crystal & system & functional & remark & Bader partial charge on the yttrium atom [e] & combined Bader charge of the ligands [e] & outward displacement of the Y atom [Å] & shortest surface bond of the Y atom [Å] & N$_b$(Y–surface), remaining \\
\hline
YF$_3$(010) with an extra YF$_3$ formula unit & added Y atom (originally bonded to 6 F) carrying 3 Cl (the surface has 3 F fewer), periodic surface cell, 1.66 nm² in area & r²SCAN+rVV10 & a state may be metastable & 2.27 & -2.22 & 0.16 & 2.10 & 3 \\
clean bixbyite Y$_2$O$_3$(111) & top Y atom (originally bonded to 5 O) carrying 2 SCH3 (the surface has 2 H on its O atoms), periodic surface cell, 1.94 nm² in area & r²SCAN+rVV10 & a state may be metastable & 2.12 & -1.46 & 0.03 & 2.13 & 3 \\